First-principles data

calcium peroxide in No. 194; r2SCAN; volume: 14.2 Å³ per atom